First-principles data

The reaction F* + HfCp(NMe2)3 → NMe2* + Hf(C5H5)F(NMe2)2 (HfCp(NMe2)3 = (cyclopentadienyl)tris(dimethylamido)hafnium) on amorphous HfO₂ bearing 6.7 fluorine atoms per square nanometer (A = 1.19 nm², P = 10 Pa) was studied in transition-state theory on r2SCAN+rVV10 (remark: not checked against measurements; one patch of a glass that a learned potential made; the slab has a lower form), where its E_A (Arrhenius) for volatile product desorption at 250 °C equals 1.32 eV, its base-10 logarithm of the Arrhenius A factor for release of the gaseous product from the surface, in s⁻¹, at 250 °C equals 20.3 and its lg(k_des/s⁻¹) for gaseous product desorption, T = 250 °C equals 7.6.